Within HSE06 on r2SCAN geometries, an O atom (bonded to 1 Ga and 3 Zn; 3.84 Å from the defect) at interstitial H (charge +1; as a hydroxyl; nearest metals Ga at 2.2 Å, Zn at 2.4 Å, Zn at 2.5 Å, Zn at 2.6 Å and Ga at 2.7 Å) in a-Ga-Zn-O (cation ratio Ga:Zn = 1:1) (remark: such values missed their lab check; a learned potential made the glass) is found to have a ¹⁷O C_Q of 2.26 MHz.
Within r²SCAN, a Ga atom (bonded to 5 O; 1.96 Å from the defect) at an O vacancy (charge +2; the missing O was bonded to 1 In, 1 Ga and 2 Zn; nearest metals Zn at 1.9 Å, Ga at 2.0 Å, In at 2.0 Å, Zn at 2.7 Å and Zn at 3.7 Å) in amorphous multicomponent oxide with In, Ga and Zn cations in a mole ratio of 2:1:1 (remark: not checked against measurements; a learned potential made the glass; includes a lasting rearrangement of the glass; without the cell's charged background, about 0.2 eV higher per unit of positive charge; with the core hole its sign may differ) is found to have a Ga 1s binding energy shift in the initial-state approximation, relative to the Ga mean in the pristine film of 0.66 eV and an initial-state gallium 1s core-electron binding energy minus that of the same atom without the defect of 0.33 eV.
Within harmonic transition-state theory on RPBE//rev-vdW-DF2, the reaction AlCpCl* → Al(Cp)* + Cl* on Al-terminated Al3Ti(110) is found to have a log10 of the forward rate constant in s⁻¹ at 200 °C of 10.7, a log10 of the forward rate constant in s⁻¹ at 300 °C of 11.0, a log10 of the forward rate constant in s⁻¹ at 400 °C of 11.3 and a lg(k_rev/s⁻¹) at 300 °C, site-normalised, unit coverages of 11.2.
A substitutional carbon impurity paired with a substitutional gold impurity in Si (charge -1, spin 1, about C3v symmetry, nucleus: Si with 4 Si at 2.35 to 2.38 Å, 5.51 Å from the atom with the most spin, mean of 3 alike) was studied in r2SCAN on HSE06 geometries, where its N↑ − N↓ in the atom's Voronoi cell equals 0.008 electrons.